ThPtAl (P-62m), (10-10) surface, 18.7 Å film by TASK → electron work function 2.26 eV
Nb4RhPt3 (P4/mmm), (110) surface plane, 3.9 Å thick layer by DFT (PBEsol) → electron work function 4.35 eV